Computed values

Compound  Symmetry  Method  Remark  Highest-frequency Γ mode without LO–TO splitting [1/cm]
InTiTaO$_6$  P2$_1$/c  r2SCAN  without LO-TO splitting  846
Li2Ca3Ge2Te6  R-3m  r2SCAN+rVV10  without LO-TO splitting  344
RuOsGe$_3$  Pbcn  r2SCAN+rVV10  without LO-TO splitting  335
NaMoO$_3$F  P2$_1$/m  HSE06  without LO-TO splitting  1051
Na$_4$Sn$_3$O$_8$  P4$_1$32  r2SCAN  without LO-TO splitting  604
dolomite-type CaSn(BO$_3$)$_2$  -  r2SCAN  without LO-TO splitting  1241
BBO  Pbcn  r2SCAN  without LO-TO splitting  1560
CsSb$_2$ClF$_6$  Imm2  r2SCAN+rVV10  without LO-TO splitting  541